Calculated properties

cubic ScPt<sub>3</sub> (110)/cubic Na<sub>2</sub>O (110) by r2SCAN+rVV10 -> minimum distance across the interface d<sub>min</sub> 1.99 Å, interface dipole Δ 1.97 eV
Pnma SrRuO3(010) on Pm-3m SrTiO3(100) by r2SCAN+rVV10 -> minimum distance across the interface d<sub>min</sub> 1.98 Å, interface dipole Δ 2.50 eV
Pmmn Ag3Sn(100) on P63/mmc NiAs(10-11) by r2SCAN+rVV10 -> minimum distance across the interface d<sub>min</sub> 2.47 Å, contact potential difference Φ(Ag<sub>3</sub>Sn) − Φ(NiAs) -0.196 eV
W (100) (Im-3m)/rhombohedral BaGeF<sub>6</sub> (10-10) by r2SCAN+rVV10 -> minimum distance across the interface d<sub>min</sub> 2.15 Å, interface dipole Δ 0.743 eV
Pnma Cr3C(001) on P-3m1 HfSe2(0001) by r2SCAN+rVV10 -> minimum distance across the interface d<sub>min</sub> 2.34 Å, interface dipole Δ -0.598 eV
cubic Nb (110)/monoclinic Y<sub>2</sub>Si<sub>2</sub>O<sub>7</sub> (110), fit 2 by r2SCAN+rVV10 -> minimum distance across the interface d<sub>min</sub> 2.21 Å, interface dipole Δ 1.91 eV
I4mm BaSrTi2O6(110) [perovskite (100)] on Fd-3m C(100) by r2SCAN+rVV10 -> minimum distance across the interface d<sub>min</sub> 1.41 Å
hexagonal MgB<sub>2</sub> (0001)/monoclinic ZrMo<sub>2</sub>O<sub>8</sub> (001), fit 2 by r2SCAN+rVV10 -> minimum distance across the interface d<sub>min</sub> 1.93 Å, interface dipole Δ -0.686 eV